1. amorphous Ga26Sb20Te54: r²SCAN with HSE06's shift (remark: a learned potential made the glass; this method failed a lab check: Tauc gap, between like materials) calculated Tauc gap 0.813 eV
2. amorphous Ti38Zr34Ta28 oxide: r²SCAN+rVV10 (remark: a learned potential made the glass; this method failed its lab check; its conductivities tend to be low) Allen-Feldman thermal conductivity (100 K) 0.418 W/(m K), Allen-Feldman thermal conductivity (150 K) 0.595 W/(m K), Allen-Feldman thermal conductivity (200 K) 0.726 W/(m K), Allen-Feldman thermal conductivity (250 K) 0.823 W/(m K), Allen-Feldman thermal conductivity (400 K) 0.983 W/(m K), Allen-Feldman thermal conductivity (500 K) 1.03 W/(m K)
3. amorphous B30Co59Zr11: r²SCAN (remark: a learned potential made the glass) harmonic heat capacity (100 K) 0.209 J/(g K), harmonic heat capacity (150 K) 0.301 J/(g K), harmonic heat capacity (200 K) 0.361 J/(g K), harmonic heat capacity (250 K) 0.402 J/(g K), harmonic heat capacity (300 K) 0.430 J/(g K), harmonic heat capacity (400 K) 0.463 J/(g K)
4. amorphous Zr0.1667Ti0.1667O0.6667: r²SCAN+rVV10 (remark: a learned potential made the glass; this method failed its lab check; its conductivities tend to be low) Allen-Feldman thermal conductivity (600 K) 1.30 W/(m K)